DFT results

tetragonal (P42/nmc) Hf0.5Zr0.5O2 with Sr on 3.12% of the cation sites and compensating vacancies on 1.56% of the O sites, clamped to the polar phase's (111) plane at +2% biaxial strain, in its own lowest orientation, one quasi-random Zr16Hf15SrO63 cell
functional: r2SCAN+rVV10
remark: the tetragonal cell is distorted, and is tetragonal only on average
mean Z* of Sr: 2.58 e
mean Z* of Hf: 5.23 e
mean Z* of Zr: 5.36 e
mean Z* of O: -2.65 e

polar o-HfO2 with 6.25% of the cations replaced by Sr and 3.12% of the O sites left vacant as compensation, (001) film at +2% biaxial strain, one quasi-random Hf30Sr2O62 cell
functional: r2SCAN+rVV10
mean Z* of Sr: 2.63 e
mean Z* of Hf: 5.14 e
mean Z* of O: -2.57 e

charge-compensated Sr-doped tetragonal ZrO2 (P42/nmc) with Sr on 3.12% of cation sites and vacancies on 1.56% of O sites, clamped to the polar phase's (111) plane at -1% biaxial strain, in its own lowest orientation, one quasi-random Zr31SrO63 cell
functional: r2SCAN+rVV10
mean Z* of Sr: 2.63 e
mean Z* of Zr: 5.42 e
mean Z* of O: -2.71 e